Formula; Symmetry; Case; Functional; Result
Na2ThSb2; P-3m1; +1.5% shear strain between [1-100] and [11-20]; HSE06; "mean nearest-neighbor separation 3.091 Å; shortest Na–neighbor distance in the first coordination shell 3.061 Å; maximum first-shell Na–neighbour separation r_max 3.380 Å"
AlZnV4C2; P-6m2; uniaxial [1-100] strain of +3%, laterally clamped; r2SCAN; "mean nearest-neighbor separation 2.192 Å; shortest Al–neighbor distance in the first coordination shell 2.759 Å; maximum first-shell Al–neighbour separation r_max 2.962 Å"
AlGa5As4Sb2; P3m1; under biaxial strain of +2.4% in the (0001) plane, other dimensions fixed; r2SCAN; "mean nearest-neighbor separation 2.518 Å; shortest Al–neighbor distance in the first coordination shell 2.542 Å; maximum first-shell Al–neighbour separation r_max 2.698 Å"
NiK3O2; P4_2/mnm; under biaxial strain of -3% in the (110) plane, other dimensions fixed; PBEsol; "mean nearest-neighbor separation 2.172 Å; shortest O–neighbor distance in the first coordination shell 1.725 Å; maximum first-shell O–neighbour separation r_max 1.744 Å"
AlTiB4; P6/mmm; under biaxial strain of +3% in the (11-20) plane, other dimensions fixed; r2SCAN; "mean nearest-neighbor separation 1.963 Å; shortest B–neighbor distance in the first coordination shell 1.747 Å; maximum first-shell B–neighbour separation r_max 1.784 Å"
Sc2AsSb; R-3m; under biaxial strain of +1.5% in the (10-10) plane, other dimensions fixed; r2SCAN; "mean nearest-neighbor separation 2.817 Å; shortest Sb–neighbor distance in the first coordination shell 2.942 Å; maximum first-shell Sb–neighbour separation r_max 2.960 Å"
InCoFeTi; F-43m; in the TiFeCoAl lattice; PBEsol; "mean nearest-neighbor separation 2.484 Å; In-site bond length averaged over the 8 nearest neighbours 2.484 Å"
Bi4In2CuNi; P3m1; in the AuCuIn2Bi4 lattice; r2SCAN; "mean nearest-neighbor separation 2.882 Å; Ni-site bond length averaged over the 8 nearest neighbours 2.826 Å"
Pd5Au2Cu; I4/mmm; +2.25% uniaxial strain along [100], other dimensions held; r2SCAN; "mean nearest-neighbor separation 2.758 Å; shortest Cu–neighbor distance in the first coordination shell 2.758 Å; maximum first-shell Cu–neighbour separation r_max 2.820 Å"
CrLiKO4; I-4; under biaxial strain of +2% in the (001) plane, other dimensions fixed; HSE06; "mean nearest-neighbor separation 1.856 Å; shortest O–neighbor distance in the first coordination shell 1.632 Å; maximum first-shell O–neighbour separation r_max 1.632 Å"
PdIrLaSb2; P4/nmm; in the LaCoPdSb2 lattice; r2SCAN; "mean nearest-neighbor separation 2.730 Å; Ir-site bond length averaged over the 5 nearest neighbours 2.563 Å"
TlSeO2F; P2_1/m; in the KSeO2F lattice; r2SCAN; "mean nearest-neighbor separation 1.921 Å; Tl-site bond length averaged over the 7 nearest neighbours 2.881 Å"
Si2Se3; P-31m; on the lattice of Si2Te3; r²SCAN+rVV10; "mean nearest-neighbor separation 2.406 Å; Se-site bond length averaged over the 3 nearest neighbours 2.631 Å"
SnTi3; Pm-3m; under biaxial strain of +2.4% in the (110) plane, other dimensions fixed; r2SCAN; "mean nearest-neighbor separation 2.937 Å; shortest Sn–neighbor distance in the first coordination shell 2.937 Å; maximum first-shell Sn–neighbour separation r_max 3.008 Å"
PbZn4Au5; P4/mmm; in the Au5Zn4Ge lattice; r2SCAN; "mean nearest-neighbor separation 2.714 Å; Pb-site bond length averaged over the 14 nearest neighbours 3.202 Å"
AlCd3ScO6; R3m; in the ScZn3AlO6 lattice; PBEsol; "mean nearest-neighbor separation 1.922 Å; Cd-site bond length averaged over the 4 nearest neighbours 2.026 Å"
titania(B); C2/m; [001], [010] shear strain component = +4.5%; HSE06; "mean nearest-neighbor separation 1.842 Å; shortest Ti–neighbor distance in the first coordination shell 1.753 Å; maximum first-shell Ti–neighbour separation r_max 2.119 Å"
famatinite-type Cu3AsSe4; -; under biaxial strain of +1.5% in the (110) plane, other dimensions fixed; r2SCAN; "mean nearest-neighbor separation 2.416 Å; shortest Se–neighbor distance in the first coordination shell 2.403 Å; maximum first-shell Se–neighbour separation r_max 2.485 Å"
GaCs2H4F; P4/mmm; in the Cs2AlH4F lattice; HSE06; "mean nearest-neighbor separation 2.095 Å; Ga-site bond length averaged over the 6 nearest neighbours 1.816 Å"
HfZr3Mo2Si4; Amm2; +2% biaxial strain in the (001) plane, other dimensions held; r2SCAN; "mean nearest-neighbor separation 2.586 Å; shortest Si–neighbor distance in the first coordination shell 2.435 Å; maximum first-shell Si–neighbour separation r_max 2.845 Å"
Ni4Ti2HfSb4; Ama2; in the HfTi2Pt4Sb4 lattice; HSE06; "mean nearest-neighbor separation 2.605 Å; Ni-site bond length averaged over the 7 nearest neighbours 2.662 Å"
PbZn2SnS4; Pmmm; on the lattice of PbCd2SnS4; r2SCAN; "mean nearest-neighbor separation 2.813 Å; Zn-site bond length averaged over the 6 nearest neighbours 2.839 Å"
Al5NiPtRu3; P4mm; [001], [100] shear strain component = +3%; r2SCAN; "mean nearest-neighbor separation 2.530 Å; shortest Pt–neighbor distance in the first coordination shell 2.629 Å; maximum first-shell Pt–neighbour separation r_max 3.004 Å"
AlCoSe3; Cmc21; on the lattice of FeCoSe3; r2SCAN; "mean nearest-neighbor separation 2.349 Å; Al-site bond length averaged over the 6 nearest neighbours 2.424 Å"
Lu6MnAs2; P-62m; on the lattice of Sc6MnAs2; r2SCAN; "mean nearest-neighbor separation 2.775 Å; mean radius of the first coordination shell around the lutetium site 3.064 Å"
C16H11ClO; P1; under biaxial strain of +1% in the (001) plane, other dimensions fixed; r²SCAN+D3(BJ); "mean nearest-neighbor separation 1.168 Å; shortest Cl–neighbor distance in the first coordination shell 1.735 Å; maximum first-shell Cl–neighbour separation r_max 1.735 Å"
Rh5Ir5Mn2; Pmmm; [010], [100] shear strain component = +3%; PBEsol; "mean nearest-neighbor separation 2.635 Å; shortest Mn–neighbor distance in the first coordination shell 2.635 Å; maximum first-shell Mn–neighbour separation r_max 2.715 Å"
TlY3; Pm-3m; under biaxial strain of +1.5% in the (111) plane, other dimensions fixed; r2SCAN; "mean nearest-neighbor separation 3.452 Å; shortest Y–neighbor distance in the first coordination shell 3.452 Å; maximum first-shell Y–neighbour separation r_max 3.486 Å"
Ge2Si; P6_3/mmc; in the Ni2Si lattice; r2SCAN; "mean nearest-neighbor separation 2.312 Å; mean radius of the first coordination shell around the germanium site 2.500 Å"
Zn2Ir2TiScMg2; P-4m2; in the Mg2TiVIr2Zn2 lattice; r2SCAN; "mean nearest-neighbor separation 2.644 Å; Sc-site bond length averaged over the 8 nearest neighbours 2.719 Å"
Ag3Mn; P4/mmm; [110], [001] shear strain component = +1.2%; PBEsol; "mean nearest-neighbor separation 2.830 Å; shortest Mn–neighbor distance in the first coordination shell 2.830 Å; maximum first-shell Mn–neighbour separation r_max 2.863 Å"
Ta3NbFe4Co4Ga4; P-43m; +3% biaxial strain in the (111) plane, other dimensions held; PBEsol; "mean nearest-neighbor separation 2.534 Å; shortest Ga–neighbor distance in the first coordination shell 2.526 Å; maximum first-shell Ga–neighbour separation r_max 2.611 Å"